DFT results

Formula, Space group, Case, Method, Remark, Result
tetragonal LaCu2SnSb, P4/nmm, -, PBEsol, -, enthalpy of formation -0.6 eV atom⁻¹
La2Au4Al3Si, P-4m2, "Zn substituting for Au (site 1 of 3), 1 in 16", HLE17, -, density of electronic states g(E) within roughly 0.4 eV on either side of the Fermi level 0.933 states/eV per atom
Ni3Cu5, Cmmm, -, HSEsol, -, volume 11 Å^3/atom
tetragonal Na5HCl4, I4/mmm, -, SevenNet-l3i5 (machine-learned potential), -, Voigt–Reuss–Hill shear modulus 13.70 GPa; E_Hill 34.33 GPa; elastic tensor component C11 42.21 GPa; elastic tensor component C12 16.22 GPa; elastic tensor component C13 11.93 GPa; elastic tensor component C33 44.05 GPa
V-phase Sc2AlSi2, -, "neutral interstitial B (B_i), supercell of 30 atoms", r2SCAN, -, density of electronic states g(E) within roughly 0.4 eV on either side of the Fermi level 0.359 states/eV per atom
trigonal FeCo5Pd2, P3m1, -, EAM (force field), without LO-TO splitting, highest optical phonon frequency at Γ 310 cm-1
cubic HfPd3, Pm-3m, "Zr substitutional on Hf (Zr_Hf), 1-in-8 replacement", PBEsol, -, substitution energy E_sub 0.2 eV
trigonal NaFeAlH6, P312, "neutral antisite Al on the Fe sublattice (Al_Fe), 72-atom cell, chemical potentials of the pure elements", r2SCAN+rVV10, doubtful: it includes the strain energy of another functional's geometry, defect formation energy 1.0 eV
tetragonal TiRu2Pt2Al3, P4mm, "Ni substitutional on Ru (Ni_Ru) (next to 4 Al, 1 Pt, 5 Ru and 4 Ti), 1-in-8 replacement", r2SCAN, -, "length of lattice vector a 3.098 angstrom; c-axis lattice parameter 11.71 angstrom; ⟨d_NN⟩ (dopant site, 14-fold coordination) 2.801 angstrom; relative change in volume per atom -0.387 %"
hexagonal Y5Si3, P6_3/mcm, "Ti substitutional on Y (Ti_Y) (15-fold site), 1-in-20 replacement", HSE06, -, density of electronic states g(E) within roughly 0.4 eV on either side of the Fermi level 0.449 states/eV per atom
Sr2TiRuO6, P4/mmm, -, PBEsol+DMFT, -, highest long-lived on-site d-electron moment in the paramagnetic (PM) phase 1.111 μ_B; maximum short-time (τ = 0) d-shell moment 1.809 μ_B; quasiparticle mass renormalisation 2.506
Ti2HfMoC4, C2/m, "(010) surface, 6.2 Å film", r2SCAN, -, density of electronic states g(E) within roughly 0.2 eV on either side of the Fermi level 0.343 states/eV per atom